HSEsol run on InGeI3 (Cmcm) finished: calculated largest energy gap near the Fermi level = 2.236 eV, calculated highest occupied to lowest unoccupied eigenvalue gap = 2.236 eV
HSE06 hybrid DFT run on NiAs-type BaO (P6_3/mmc, No. 194), Ti on the Ba site, 1-in-18 replacement finished: calculated largest energy gap near the Fermi level = 2.664 eV, calculated highest occupied to lowest unoccupied eigenvalue gap = 1.234 eV [measured: undoped BaO (Fm-3m): band gap = 4.2 eV (single crystal)]
HSE06 hybrid DFT run on ordered Hf0.75Ti0.25Se2, neutral vacant Se site (site 2 of 4) in a sheet, 36-atom host supercell finished: calculated largest energy gap near the Fermi level = 1.146 eV, calculated highest occupied to lowest unoccupied eigenvalue gap = 0.388 eV
r²SCAN+D3(BJ)-ATM run on NaTaN2 (I-42d, No. 122), neutral vacant Na site, 32-atom host supercell finished: calculated largest energy gap near the Fermi level = 3.021 eV, calculated highest occupied to lowest unoccupied eigenvalue gap = 0.000 eV